Simulation summary

r2SCAN predicts that the point defect As_{Ge} in LaPtGeSi [P2₁/m] (substituted fraction x = 1/8) has a unit-cell parameter a of 4.352 Å, a lattice parameter b of 4.355 Å, a lattice parameter c of 8.866 Å, an avg. dopant–NN distance (3 neighbors) of 2.589 Å and a relative variation of the volume per atom of 0.063 %. PBEsol+DMFT gives a sheet of VSb3Se8 [R-3m] (1 layer) a calculated bandgap of 0.0 eV. PET-OMat-S (machine-learned potential) gives the point defect Bi_{Ag} in RhAgF₆ [R3̄] (substituted fraction x = 1/4) a substitution energy E_sub of -4.6 eV. HSE06 gives the point defect F_{O} (site 5 of 6) in MgZnSnO₄ [Cm] (substituted fraction x = 1/16) a calculated HOMO-LUMO gap of 0.000 eV. HSE06 predicts that Y₂CF₂ [P3̄m1] has a formation energy per atom of -2.6 eV atom⁻¹. optB88-vdW predicts that the neutral point defect V_{Ge} (8-fold site) in BaMg₄Ge₃ [P4/mmm] (relative to the pure elements, supercell of 32 atoms) (remark: doubtful: it includes the strain energy of another functional's geometry) has an energy of formation of 2.1 eV. HSE06 gives Pb3GeSe4 [Pm] (remark: doubtful: it includes the strain energy of another functional's geometry) a ΔH_mix relative to GeSe (R3̄m) and PbSe (R3̄m) of 17.18 meV/atom. r2SCAN gives a (100) slab of Ru₃Ga₂Al [Cmmm] (6.3 Å thin film) a surface energy σ of 2.1 J/m^2. GW (G0W0 from r2SCAN) predicts that Bi₂S₃O₁₂ [C2/c] has a calculated largest gap near EF of 6.673 eV and a calculated HOMO-LUMO gap of 6.673 eV. mBEEF predicts that Ti substituting for Co in fluorite-type CoSi2 [Fm-3m] (1 in 8) (remark: doubtful: it includes the strain energy of another functional's geometry) has a substitution energy E_sub of 1.5 eV. PBEsol predicts that CaCu₃SiGe₃O₁₂ [R3̄] has a polycrystalline shear modulus in the Voigt-Reuss-Hill approximation of 135.7 GPa, a modulus of elasticity (Hill average) of 339.5 GPa, a highest zone-center phonon frequency of the computed cell of 712.7 cm-1, a maximum local spin moment of 0.615 Bohr magnetons, a ΔH_mix relative to CaCu₃Ge₄O₁₂ (Im3̄) and CaCu₃Si₄O₁₂ (Im3̄) of 5.964 meV/atom and a Voigt-Reuss-Hill Poisson ratio ν_VRH of 0.251. HSE12 gives cubic pyrochlore calcium pyrotantalate a calculated largest gap near EF of 4.332 eV and a calculated HOMO-LUMO gap of 4.332 eV. HSE06 predicts that In₆P₄SbAs [C222] has a mean atomic volume of 28 Å³ per atom. MACE-MPA-0 (machine-learned potential) predicts that the neutral point defect V_{O} (next to 1 Ir) in La₆IrO₁₂ [R3̄] (relative to the pure elements, supercell of 38 atoms) has an energy of formation of 2.7 eV. LDA gives Chevrel-phase LaMo₆Se₈ a DOS within ~0.4 eV of EF of 0.343 states/eV per atom. PBEsol predicts that Sc₂MnAlC [C2/m] has a DOS within ~0.4 eV of EF of 0.433 states/eV per atom.